Calculated properties

Q: What does HSE06 give for Co migration by the interstitial mechanism in WSe2 (bulk 2H, charge +1, unpaired electrons: 2) (remark: this method missed its lab check)?
A: The migration barrier (within the (0 0 1) plane) is 0.60 eV.

Task: estimate the HSE06 result for Li on Ca's site in CaCu2S2 (P-3m1).
Answer: transition level above valence band (0/-1) 0.07 eV and transition level below conduction band (0/-1) 2.35 eV